Simulation summary

We ran r²SCAN on the BaCuSeF(102) surface (P4/nmm, tetragonal) and found that its r2SCAN E_ads(H2, molecular) is -0.09 eV.
When the Ho2S3(01-12) surface (R-3c, rhombohedral) is calculated with r²SCAN, the r2SCAN E_ads(H2, molecular) is -0.17 eV.
We ran r²SCAN on the Lu2SnS4(111) surface (Fd-3m, cubic) and found that its r2SCAN E_ads(H2, molecular) is -0.24 eV.
When the (110) surface of Heusler Cu2TiIn (Fm-3m) is calculated with r²SCAN, the r2SCAN E_ads(H2, molecular) is -0.46 eV.
When the ZrSi2-type TiGe2(131) surface is calculated with r²SCAN, the r2SCAN E_ads(H2, molecular) is -0.40 eV.
We ran r²SCAN on the Sc4SeS4(110) surface (I4/m, tetragonal) and found that its r2SCAN E_ads(H2, molecular) is -0.25 eV.
We ran r²SCAN on the Zn2FeRu(P2O7)2(110) surface (P-1, triclinic) and found that its r2SCAN E_ads(H2, molecular) is -0.84 eV.
We ran r²SCAN on the (001) surface of La5Au2Bi3Sb2 (I4/mmm) and found that its r2SCAN E_ads(H2, molecular) is -0.12 eV.
We ran r²SCAN on the LiScCo2Sn2(0001) surface (P-3m1, trigonal) and found that its r2SCAN E_ads(H2, molecular) is -0.10 eV.
When the CaNiGe2(110) surface (Cmcm, orthorhombic) is calculated with r²SCAN, the r2SCAN E_ads(H2, molecular) is -0.11 eV.
We ran r²SCAN on the Co2Sn3Te3(10-11) surface (R-3, rhombohedral) and found that its r2SCAN E_ads(H2, molecular) is -0.59 eV.
When the Ba3O2Te(010) surface (Cmcm, orthorhombic) is calculated with r²SCAN, the r2SCAN E_ads(H2, molecular) is -0.09 eV.
When the SrReO4(11-1) surface (P21/c, monoclinic) is calculated with r²SCAN, the r2SCAN E_ads(H2, molecular) is -0.10 eV.
When the Ni4N(100) surface (Pm-3m, cubic) is calculated with r²SCAN, the r2SCAN E_ads(H2, molecular) is -0.86 eV.
We ran r²SCAN on the Sc4Ir3Hg2(0001) surface (R-3m, rhombohedral) and found that its r2SCAN E_ads(H2, molecular) is -0.16 eV.
We ran r²SCAN on the BeCdGe2P4(100) surface (I-4, tetragonal) and found that its r2SCAN E_ads(H2, molecular) is -0.07 eV.
We ran r²SCAN on the Ag4F3(10-11) surface (P-3m1, trigonal) and found that its r2SCAN E_ads(H2, molecular) is -0.12 eV.
We ran r²SCAN on the AlTa2O6(110) surface (P42/mnm, tetragonal) and found that its r2SCAN E_ads(H2, molecular) is -0.19 eV.
When the RuSbAs(102) surface (P212121, orthorhombic) is calculated with r²SCAN, the r2SCAN E_ads(H2, molecular) is -0.64 eV.
We ran r²SCAN on the (100) surface of Sr4Ti4O11 (Amm2) and found that its r2SCAN E_ads(H2, molecular) is -0.15 eV.
When the PbY2O2(103) surface (I4/mmm, tetragonal) is calculated with r²SCAN, the r2SCAN E_ads(H2, molecular) is -0.16 eV.
When the (001) surface of Ti2TaC3 (P4/nmm) is calculated with r²SCAN, the r2SCAN E_ads(H2, molecular) is -0.06 eV.
We ran r²SCAN on the (2-1-13) surface of Zr2Te3 (R-3) and found that its r2SCAN E_ads(H2, molecular) is -0.19 eV.
We ran r²SCAN on the (131) surface of Na3Mg2SbO6 (C2/m) and found that its r2SCAN E_ads(H2, molecular) is -0.07 eV.
When the half-Heusler VNiSb(311) surface is calculated with r²SCAN, the r2SCAN E_ads(H2, molecular) is -0.59 eV.
When the RhBiSb(100) surface (P21/c, monoclinic) is calculated with r²SCAN, the r2SCAN E_ads(H2, molecular) is -0.25 eV.
We ran r²SCAN on the (10-10) surface of Mg2Hf3O8 (P63mc) and found that its r2SCAN E_ads(H2, molecular) is -0.19 eV.
When the HfNiH3(021) surface (Cmcm, orthorhombic) is calculated with r²SCAN, the r2SCAN E_ads(H2, molecular) is -0.22 eV.
When the La6SnTe7(100) surface (P21, monoclinic) is calculated with r²SCAN, the r2SCAN E_ads(H2, molecular) is -0.17 eV.
When the BiReO4(110) surface (Cmcm, orthorhombic) is calculated with r²SCAN, the r2SCAN E_ads(H2, molecular) is -0.23 eV.
When the (010) surface of Na2MgGeO4 (Pc) is calculated with r²SCAN, the r2SCAN E_ads(H2, molecular) is -0.14 eV.
We ran r²SCAN on the (100) surface of LiAlTa2Nb2O12 (Cmm2) and found that its r2SCAN E_ads(H2, molecular) is -0.21 eV.